Crystal & Space group & Case & Functional & Remark & Stabilisation energy of the self-trapped state [eV] \\
\hline
B2CS & I-42d & self-trapped hole & r2SCAN meta-GGA & no self-trapped carrier was found & 0.00 \\